Computed values

* BaRhBi (space group C2/m, No. 12): r2SCAN+rVV10 ratio of absorption cross-section to particle volume for a small sphere suspended in water at wavelengths of 400 to 700 nm 20 μm²/μm³, ratio of absorption cross-section to particle volume for a small sphere suspended in water at wavelengths of 700 to 1350 nm 5.3 μm²/μm³
* Nb4InC2S (space group P-6m2): r2SCAN spectral reflectance R(λ) at 450 nm 49 %, spectral reflectance R(λ) at 550 nm 46 %, spectral reflectance R(λ) at 633 nm 52 %, spectral reflectance R(λ) at 650 nm 53 %